First-principles data

Q: What does BLYP give for a neutral Sc vacancy in O3-NaScO2 (R-3m) (28-atom cell)?
A: The net magnetic moment of the simulation cell (spin only) is 3 μB and the largest local spin magnetic moment μ_spin is 0.312 μB.

Task: estimate the PBE+D3(BJ) result for Bi substituting for Te (next to 3 In and 3 Sb) in a sheet of InSbTe3 (1 in 12) (remark: doubtful: it includes the strain energy of another functional's geometry).
Answer: substitution energy E_sub 0.97 eV

Q: What does rev-vdW-DF2 give for the α-LiSiNO (100) surface (5.2 Å thick)?
A: The VBM depth below vacuum is 6.05 eV.

Q: What does PBE give for a neutral missing Hf atom (v_Hf) in HfGeO4 (I4_1/a) (24-atom supercell, referenced to the pure elements)?
A: The defect formation enthalpy ΔHf is 16.80 eV.

Task: estimate the r2SCAN+D3(BJ) result for an As-on-S substitution (As_S) (next to 1 Ti and 2 Zr) in TiZrS2Se2 (Pm) (site fraction 1/8).
Answer: substitution energy E_sub 2.53 eV

Q: What does LDA give for WNbSeS3 (Cm)?
A: The calculated E_gap is 0.00 eV.

Task: estimate the HSE06 result for the ZnMgO2 (11-20) surface (R3m) (4.9 Å thick).
Answer: VBM depth below vacuum 6.53 eV

Task: estimate the MACE-MPA-0 (machine-learned potential) result for InGa4As5 (R3m).
Answer: mean atomic volume 24.9 A^3/atom

Q: What does PBE give for the GaScO3 (11-20) surface (R3c) (10.5 Å thick)?
A: The conduction band minimum below the vacuum level is 4.14 eV.

Task: estimate the r2SCAN result for an atomically thin sheet of PtSnSe4.
Answer: calculated E_gap 1.08 eV

Q: What does PBE give for an In-on-Al substitution (In_Al) in Al2Mg (I4_1/amd) (1-in-16 doping, with +1.5% equibiaxial strain parallel to (001))?
A: The density of states N(E) averaged over approximately EF ± 0.4 eV is 0.390 states/eV per atom.

Q: What does PBE give for Heusler InAg2Li (Fm-3m)?
A: The ΔEf is -0.23 eV/atom.